## the gas-phase reaction La(OiPr)3 → La(OH)(OiPr)2 + propene
PBE0-D3(BJ) results
magnitude of the imaginary vibrational frequency at the first-order saddle point: 1104 cm-1
C-H distance of the breaking bond at the TS: 1.656 Å
O-C distance of the breaking bond at the TS: 1.576 Å
interatomic distance between oxygen and hydrogen in the transition state, for the bond that forms: 1.089 Å

## HNMe2 adsorbed on hydroxylated anatase TiO2(001), with 4.7 terminal OH per nm², coverage 0.78 per nm², intact
r²SCAN+rVV10 results
remark: the real surface's reconstruction is left out; at best metastable, as a reacted form is lower in r2SCAN+rVV10
min. d(N–Ti), adsorbate N to surface Ti: 2.26 Å
largest C-N bond length change, adsorbed minus free molecule: 0.023 Å

## diamond-cubic germanium (Fd-3m), Y substitutional (Y_Ge), net spin 0 μB at charge +1 and 1 μB at charge 0
DFT-HSE06 results
remark: it has rearranged away from the named sites; one charge is never the lowest (negative U); such barriers missed their lab check, and real ones can be far lower
activation barrier for capture of a hole at charge 0, Marcus model: 0.00 eV

## wurtzite Al0.67Sc0.33N doped with Mg on 6.25% of cation sites and charge-compensated by vacancies on 2.08% of the N sites, stress-free, one quasi-random Al29Sc16Mg3N47 cell
DFT (LDA) results
remark: the same calculation in r2SCAN+rVV10 missed its lab check
electromechanical coupling coefficient k_t²: 31.5 %

## reaction Cu(CH3N(CH3)CH2C(CH3)O)(dmap)* → Cu(dmap)* + CH3N(CH3)CH2C(CH3)O* on Al-terminated θ-CuAl2(001), dmap: 1-dimethylamino-2-propoxide
harmonic transition-state theory on rev-vdW-DF2 results
remark: this method missed its lab check on barriers; an earlier saddle may be higher
common logarithm of the rate constant of the back reaction in s⁻¹ per site, at 300 °C and unit coverages: 0.6

## amorphous 2:1:1 indium-gallium-zinc oxide, In atom (bonded to 6 O; 2.56 Å from the defect) at an O vacancy (charge +2; the missing O was bonded to 3 In and 1 Zn; nearest metals In at 2.2 Å, In at 2.6 Å, Zn at 2.7 Å, In at 2.7 Å and In at 3.3 Å)
HSE06 on r²SCAN geometries results
remark: such values missed their lab check, which had only other elements; a learned potential made the glass; includes a lasting rearrangement of the glass
indium-115 quadrupolar coupling C_Q: 269 MHz

## rutile SnO2 (P42/mnm), Mg on Sn's site, charge +1, spin 3/2, about Cs symmetry, nucleus: Sn with 6 O at 2.01 to 2.16 Å, 2.16 Å from the atom with the most spin, mean of 2 alike
DFT-HSE06 results
remark: a lower, rearranged state exists; the ground state is unsure; the isotropic part lacks core polarization
¹¹⁹Sn isotropic hyperfine parameter: 48.1 MHz
anisotropic ¹¹⁹Sn hyperfine coupling constant b (A∥ = a + 2b): 1.80 MHz

## a free-standing (111) film of 8 cation layers cut from monoclinic (P21/c) Hf0.5Zr0.5O2, Hf and Zr in alternate planes, with 4 × (O replaced by 2 F) on each face per 49 Å² cell
one-shot HSE06 on r²SCAN+rVV10 orbitals and geometries results
remark: this method missed its lab check; the k-mesh can miss a band edge
ionisation potential from the bulk valence band maximum at the higher-vacuum-level face: 10.61 eV
ionization energy from the bulk VBM at the surface with the lower vacuum level: 10.58 eV